## (010) intermetallic W₃Ag surface [Immm], film 8.8 angstroms in thickness
r²SCAN results
mean nearest-neighbour (NN) spacing: 2.661 angstrom
film thickness t from the outermost nuclear positions: 7.191 angstrom
shortest interatomic distance: 2.583 angstrom